First-principles data

alpha-gallium oxide by HSE06 hybrid DFT -> calculated least direct gap 4.95 eV [measured: smallest direct gap = 5.3 eV (α (corundum))]
(101̄4)-oriented LaNbNi₂Si₂ surface (space group P6̄m2), spin-unpolarized by r2SCAN meta-GGA -> surface energy 1.83 J/m²
BiMg₃N (space group P6₃/mmc) by r2SCAN meta-GGA -> formation energy -0.64 eV per atom
O₆SnTi₂ (space group P321) by r2SCAN meta-GGA -> Young's modulus 273 GPa